{"formula": "one adsorbed Ir atom on a (0001)-oriented Ru substrate compressed by 1.5% along both in-plane directions", "xc": "r²SCAN+rVV10", "shortest interatomic distance to Ru at the equilibrium adsorption site (lowest in energy) [Å]": 2.41, "height h at the preferred adsorption site, above the top atom of the clean surface [Å]": 1.82, "atoms-in-molecules (AIM) charge at the lowest-energy site [e]": -0.34, "adatom spin moment magnitude (Hirshfeld) at the preferred adsorption site [μ_B]": 0.00, "hcp-hollow energy minus fcc-hollow energy [eV]": -0.358}